Simulation summary

1. orthorhombic AlAgO<sub>2</sub>, +1% biaxial strain parallel to (001), zero out-of-plane strain: hybrid DFT (HSE06) photon energy at which the absorption coefficient reaches 10 μm⁻¹ 4.953 eV, 589 nm reflectivity 9.320 %, RI at 589 nm 1.879, k at 589 nm 0.000, RI at 193 nm 2.074, k at 193 nm 0.517